Calculated properties

orthorhombic Ga2AuCuLa [Imm2] by r²SCAN => imaginary part of the interband dielectric function at 0.5 eV 59, imaginary part of the interband dielectric function at 0.75 eV 51, imaginary part of the interband dielectric function at 1 eV 35, imaginary part of the interband dielectric function at 1.25 eV 30, imaginary part of the interband dielectric function at 1.5 eV 28, imaginary part of the interband dielectric function at 2 eV 15
monoclinic CdICl [P21/m] by r2SCAN+rVV10 => conduction-band mass along the layers 0.32 mₑ, electron density-of-states effective mass 0.33 mₑ, effective density of states for electrons at room temperature 4.8e+18 per cm³, spacing of the two lowest CBs 0.46 eV, effective mass of a hole (m*h) 0.76 mₑ, in-plane effective mass of holes 0.58 mₑ